Calculated properties

otherwise clean InSb(110) surface, reaction CH3* + H* → CH4(g) (recombinative desorption) at two top atoms that face each other across a trough (In-CH3 and Sb-H), 1.80 nm² cell by r²SCAN+rVV10 → Bader charge on the reacting In atom in the transition state 0.64 e, Bader charge on the reacting Sb atom in the transition state -0.34 e, Bader charge on the reacting H atom in the transition state -0.01 e, Bader charge on the reacting C atom in the transition state -0.39 e
MgSe<sub>4</sub>Zn<sub>3</sub> in P-43m, point defect Ge<sub>Se</sub>, an ordered alloy by DFT-HSE06 (remark: this charge state isn't settled) → nearest-neighbour distance d<sub>NN</sub> of Ge (neighbour: Zn), charge -1 2.37 Å, magnitude of the Ge displacement from its lattice site for defect charge -1 0.15 Å, nearest-neighbour distance d<sub>NN</sub> of Ge (neighbour: Zn), charge -2 2.34 Å, magnitude of the Ge displacement from its lattice site for defect charge -2 0.10 Å
amorphous indium gallium oxide with an atomic In:Ga ratio of 1:2, O vacancy (charge +1; the missing O was bonded to 2 In and 2 Ga; nearest metals Ga at 1.7 Å, In at 2.0 Å, In at 2.4 Å, Ga at 2.5 Å and Ga at 3.4 Å) by DFT-HSE06 (remark: not checked against measurements; a learned potential made the glass) → energy of charge state q minus the mean energy of states q−1 and q+1 (q is never stable when positive) 1.35 eV
surface reaction SiHCl<sub>3</sub>_ads → SiCl<sub>3</sub>_ads + H_ads on single-crystal Cu(111) by harmonic transition-state theory on rev-vdW-DF2 (remark: this method missed its lab check on barriers) → log10 of the forward rate coefficient in s⁻¹ at 200 °C 10.0, log10 of the forward rate coefficient in s⁻¹ at 300 °C 10.4, log10 of the forward rate coefficient in s⁻¹ at 400 °C 10.7, log10(k<sub>rev</sub>/s⁻¹) at 300 °C, per site at unit coverages 5.5, log₁₀ of the surface reaction probability per collision from the gas phase at 300 °C -2.6
thermal ALD of CuAl2 on Al-terminated θ-CuAl2(001) from [CuI]3, then Al(CH3)2Cl, then H2, doses: 10 Pa for 2 s then 100 Pa for 10 s then 100 Pa for 10 s, with 5 s purges by a mean-field microkinetic model on RPBE//rev-vdW-DF2 (worse than guessing on published processes) (remark: this model missed its lab check; growth may be false or begin too cold, as the functionals may put it too far downhill; growth from the precursor alone may be false; saturation is unsure, as dense layers rebuild the surface; self-limited growth, off the film's composition, with solid C favoured; not yet steady) → net GPC (Al, 200 °C) 0.23 atoms/nm², net GPC (Cu, 200 °C) 3.7 atoms/nm²
CdMg<sub>3</sub>Te<sub>4</sub> in P-43m, point defect B<sub>Te</sub>, an ordered alloy by DFT-HSE06 → nearest-neighbour distance d<sub>NN</sub> of B (neighbour: Te), charge +2 2.27 Å, magnitude of the B displacement from its lattice site for defect charge +2 2.12 Å, nearest-neighbour distance d<sub>NN</sub> of B (neighbour: Cd), charge 0 2.41 Å, magnitude of the B displacement from its lattice site for defect charge 0 0.05 Å, nearest-neighbour distance d<sub>NN</sub> of B (neighbour: Cd), charge -1 2.26 Å, magnitude of the B displacement from its lattice site for defect charge -1 0.09 Å
amorphous In-Ga-Zn oxide (In:Ga:Zn = 1:1:2), Ga atom (bonded to 5 O; to 4 O without the defect; 3.14 Å from the defect) at an O vacancy with one H 3.1 Å away (charge -1; as H on metal; the missing O was bonded to 2 Ga and 1 Zn; the metals nearest to the vacant site are In at 1.8 Å, Zn at 2.1 Å, Ga at 2.7 Å, In at 3.0 Å and Ga at 3.1 Å) by HSE06 on r²SCAN geometries (remark: such values missed their lab check; a learned potential made the glass; it may ionize in a larger cell; metals trap two of the electrons, and in HSE06 such forms are almost never as stable as charge +1) → C_Q(⁷¹Ga) 17.7 MHz
bare In<sub>0.5</sub>Ga<sub>0.5</sub>As (110) substrate, surface Ga atom (bonded to 3 As, and to P of the adsorbate; 0.6 Å below the adsorbate-free surface's top heavy atom) beside intact adsorbed PH3, coverage 0.69 per nm² by PBEsol ΔSCF on r²SCAN+rVV10 geometries (remark: its lab check passed, but had no case like this; the alloy is an ordered stand-in) → Ga 2p3/2 relative binding energy (substrate line set to zero) 0.08 eV
gallium(III) nitride, Cd<sub>Ga</sub>-S<sub>N</sub> pair, in its lowest form at each charge by DFT-r2SCAN (remark: not checked against measurements) → relaxation volume in charge state 0 20.0 Å3, dE_f/dε for biaxial strain in the (001) plane, tension positive, q = 0 -362 meV/%, strain sensitivity of the defect formation energy under [100] uniaxial tensile stress, signed minimum over orientations (q = 0) -144 meV/%, dE_f/dε for uniaxial stress ∥ [100] (ε > 0 in tension, q = 0, max. over orientations) -111 meV/%
isolated Mo adatom on Al(111) with 25% In in the top layer by RPBE (remark: not checked against measurements; the adatom is metastable, as it's lower once it enters or rearranges the surface; functionals disagree on its spin; the added element's arrangement is assumed) → hopping diffusion barrier E<sub>hop</sub> along the lowest-barrier direction 0.763 eV, barrier for replacement of a surface-layer atom by the adatom (exchange process) 0.764 eV
silicon, Al<sub>Si</sub>-Se<sub>Si</sub> pair, in its lowest form at each charge by DFT-r2SCAN → donor level (0/+) above E<sub>v</sub> 0.58 eV, pressure derivative of the (+1/0) level position above the valence-band maximum -5 meV/GPa, rate of change with pressure of E<sub>C</sub> − E<sub>T</sub> for the (+1/0) level -13 meV/GPa
reaction Ni(dmap)2(g) + 2 Al(CH3)3(g) + H2(g) → Ni(s) + 2 Al(dmap)(CH3)2(g) + 2 CH4(g), dmap: 1-dimethylamino-2-propoxide by optB88-vdW//rev-vdW-DF2 (remark: this method missed its lab check, putting depositions too far uphill) → ΔE<sub>rxn</sub> (electronic) -5.39 eV, Gibbs reaction energy at 200 °C, all gases at 1 bar each -4.91 eV, Gibbs reaction energy at 300 °C, all gases at 1 bar each -4.86 eV, Gibbs reaction energy at 400 °C, all gases at 1 bar each -4.79 eV
beta-Ga2O3 in C2/m, Ti on Ga's site, charge 0, spin 1/2, on the Ga site with 6 O at a mean 2.00 Å, about Cs symmetry, nucleus: O with 2 Ga at 1.82 to 1.93 Å and 1 Ti at 2.01 Å, 2.01 Å from the atom with the most spin, mean of 2 alike by r²SCAN on HSE06 geometries (remark: in a test radical the isotropic part was over 25% off the all-electron value) → isotropic hyperfine interaction with the oxygen-17 nucleus 2.09 MHz, uniaxial hyperfine constant b of the oxygen-17 nucleus (A∥ = a + 2b) -1.98 MHz
amorphous Al2O3 on amorphous SiO2, O atom (bonded to 1 H at 0.96 Å and 1 Si at 1.61 Å with an angle of 117°; bonded to the added H; 1.8 Å into the amorphous SiO2 from the interface) at interstitial H (charge +1; 2.3 Å into the amorphous SiO2 from the interface) in a stack by HSE06 ΔSCF (remark: atoms' shifts narrowly missed their lab check; one small model of the interface; includes a wider rearrangement of the stack; includes this model's interface dipole) → O 1s BE shift (reference: mean peak position inside the amorphous Al<sub>2</sub>O<sub>3</sub>, defect absent) 0.93 eV
interstitial O at the Σ5 (310)[001] symmetric tilt grain boundary in bcc Mo, one O atom per 0.31 nm² of boundary, pulled along its normal at 0 K with the lateral lattice held, 52-site bicrystal 5.2 Å across at its narrowest with boundaries 13 Å apart, strain counted from the clean bicrystal's length, tension positive by RPBE (remark: not fully relaxed) → normal traction at 15% strain 14.4 GPa, normal traction at 18% strain 13.2 GPa, normal traction at 21% strain 13.8 GPa
amorphous oxide with a metal composition of In:Ga:Zn = 1:4:1, O atom (bonded to 3 Ga; 2.99 Å from the defect) at an O vacancy holding one H (charge +1; as H on metal; the missing O was bonded to 1 In and 3 Ga; nearest metals Ga at 1.9 Å, Ga at 2.1 Å, Ga at 2.5 Å, In at 2.5 Å and Ga at 3.2 Å) by LAK on r²SCAN geometries (remark: such values missed their lab check; a learned potential made the glass) → oxygen-17 quadrupolar coupling C_Q 4.91 MHz